DFT (PBEsol) gives γ-MoC (P-6m2) an atomic volume of 10.2 A^3/atom.
DFT (PBEsol) predicts that Cd₅MgS₄Se₂ (No. 25) (remark: doubtful) has an ε(0) of 9.6.